Calculated properties

Interstitial Si in zinc-blende BP (F-43m) (charge +2) was studied in hybrid DFT (HSE06) (remark: from a small supercell, whose images affect the defect strongly; the force constants are rough), where its stretching force constant between Si and B (the 4 nearest B) equals 7.9 eV/Å² and its stretching force constant between Si and P (the 6 nearest P) equals 6.5 eV/Å².